Calculated properties

| Compound | Symmetry | System | Method | Remark | Result |
|---|---|---|---|---|---|
| rhombohedral ScS | R-3m | chlorine at the sulfur position (Cl_S), under +3% of biaxial strain in the (111) plane, 1 in 16 | DFT (LDA) | - | D(E) averaged from about 0.4 eV below to about 0.4 eV above E_F 0.576 states/eV per atom |
| NbVC | P3m1 | - | DFT-r2SCAN | - | D(E) averaged from about 0.4 eV below to about 0.4 eV above E_F 0.531 states/eV per atom |
| hexagonal Cs3Y3N2 | P-62m | carbon at the nitrogen position (C_N), 1 in 6 | DFT-PBE | - | D(E) averaged from about 0.4 eV below to about 0.4 eV above E_F 0.929 states/eV per atom |
| orthorhombic W3Al5 | Pmmm | cadmium at the aluminum position (Cd_Al) (site 3 of 4), 20% Cd | DFT-r2SCAN | - | D(E) averaged from about 0.4 eV below to about 0.4 eV above E_F 0.577 states/eV per atom |
| trigonal HfZrTiN3 | P3m1 | neutral missing nitrogen atom (V_N) (next to 3 Hf and 3 Ti), 24-atom cell | DFT (LDA) | - | D(E) averaged from about 0.4 eV below to about 0.4 eV above E_F 0.385 states/eV per atom |
| orthorhombic IrPtGe2 | Pmn21 | (100) surface, 5.5 Å film | DFT (LDA) | - | D(E) averaged from about 0.4 eV below to about 0.4 eV above E_F 0.455 states/eV per atom |
| rhombohedral Al4Zr2C5 | R-3m | cadmium at the aluminum position (Cd_Al) (site 2 of 2), 8.33% Cd | SCAN | - | D(E) averaged from about 0.4 eV below to about 0.4 eV above E_F 0.174 states/eV per atom |
| Ni2Pt2GeSi3 | Pm | - | WC | - | D(E) averaged from about 0.4 eV below to about 0.4 eV above E_F 0.311 states/eV per atom |
| IrCo6 | R-3 | - | DFT (LDA) | - | D(E) averaged from about 0.4 eV below to about 0.4 eV above E_F 1.565 states/eV per atom; spin polarization around the Fermi energy -15.43 %; largest on-site spin moment 1.356 μ_B |
| B2 CoAl | Pm-3m | - | DFT (LDA) | doubtful: the average over energy may be far from the value at the Fermi level itself, and can even change the other way | D(E) averaged from about 0.4 eV below to about 0.4 eV above E_F 0.411 states/eV per atom |
| tetragonal Cu2NiSnSe4 | I-4 | aluminum at the tin position (Al_Sn), 1 in 4 | DFT-r2SCAN | - | D(E) averaged from about 0.4 eV below to about 0.4 eV above E_F 0.649 states/eV per atom |
| tetragonal IrCuAl4 | I422 | gallium at the iridium position (Ga_Ir), 1 in 4 | DFT-PBE | - | D(E) averaged from about 0.4 eV below to about 0.4 eV above E_F 0.397 states/eV per atom |
| orthorhombic Ni12Al2BiSb | Fmm2 | - | DFT-PBEsol | - | D(E) averaged from about 0.4 eV below to about 0.4 eV above E_F 0.801 states/eV per atom; mixing energy relative to Ni6AlBi and Ni6AlSb in the Pmm2 structure 1.471 meV atom⁻¹ |
| monoclinic NbW3Te8 | Pm | - | r²SCAN+rVV10 | - | D(E) averaged from about 0.4 eV below to about 0.4 eV above E_F 0.270 states/eV per atom |
| Mg2La12InPb | P1 | - | DFT-r2SCAN | - | D(E) averaged from about 0.4 eV below to about 0.4 eV above E_F 1.184 states/eV per atom; mixing energy relative to MgLa6In and MgLa6Pb in the Cm structure -1.530 meV atom⁻¹ |
| MnP-type NiSi | Pnma | - | DFT (LDA) | - | D(E) averaged from about 0.4 eV below to about 0.4 eV above E_F 0.287 states/eV per atom |
| cubic CuGeAs | F-43m | neutral missing copper atom (V_Cu), 24-atom cell | DFT (LDA) | - | D(E) averaged from about 0.4 eV below to about 0.4 eV above E_F 0.309 states/eV per atom |
| simple cubic Ge | Pm-3m | neutral germanium vacancy (V_Ge), 32-atom cell | GFN1-xTB (tight binding) | - | D(E) averaged from about 0.4 eV below to about 0.4 eV above E_F 0.480 states/eV per atom |
| monoclinic MoWO5 | Pm | - | optB88-vdW | - | D(E) averaged from about 0.4 eV below to about 0.4 eV above E_F 0.333 states/eV per atom |
| Hf2TiN3 | P-3m1 | neutral Ti vacancy, 48-atom cell | DFT-PBE | - | D(E) averaged from about 0.4 eV below to about 0.4 eV above E_F 0.326 states/eV per atom |
| cubic Co3Fe | Pm-3m | neutral missing cobalt atom (V_Co), 32-atom cell | DFT-PBEsol | - | D(E) averaged from about 0.4 eV below to about 0.4 eV above E_F 1.188 states/eV per atom; spin polarization around the Fermi energy -41.69 %; net μ_spin per cell 56.89 μ_B; largest on-site spin moment 2.575 μ_B |
| Co3S4 | I41/amd | - | DFT-PBEsol | - | D(E) averaged from about 0.4 eV below to about 0.4 eV above E_F 0.653 states/eV per atom |
| tetragonal LaRu2P2 | I4/mmm | - | DFT-PBEsol | - | D(E) averaged from about 0.4 eV below to about 0.4 eV above E_F 0.501 states/eV per atom |
| rhombohedral TaSiC2 | R3m | neutral interstitial hydrogen (H_i), 28-atom cell | DFT-PBEsol | - | D(E) averaged from about 0.4 eV below to about 0.4 eV above E_F 0.328 states/eV per atom |